| Compound | Theory | Remark | Result |
|---|---|---|---|
| isolated Pt adatom at the A-type step (square microfacet) of Rh(111) | RPBE | the same calculation in r2SCAN+rVV10 missed its lab check on metal adatoms | E_ads at the step foot (vs. free atom, negative = bound) -4.960 eV |
| W self-diffusion along the Σ11 (332)[1-10] symmetric tilt grain boundary in bcc W | RPBE | the same calculation in r2SCAN missed its lab check | Ea along [1-10], with any defect formation energy included 3.23 eV; Ea along [11-3], with any defect formation energy included 3.11 eV; minimum activation energy over directions, referenced to bulk diffusion -1.76 eV |